Simulation summary

| formula | case | functional | remark | quadrupole coupling C_Q of ¹⁷O [MHz] |
|---|---|---|---|---|
| amorphous InGaZnO4 | O atom (bonded to 1 In, 1 Ga and 1 Zn; 2.75 Å from the defect) at an O vacancy holding two H (charge 0; as two H on metals; the missing O was bonded to 3 In and 1 Zn; nearest metals Zn at 1.9 Å, In at 2.2 Å, In at 2.2 Å, In at 2.3 Å and Zn at 3.0 Å) | LAK on r2SCAN geometries | such values missed their lab check; a learned potential made the glass; the sign means little, as η is near 1 | 3.70 |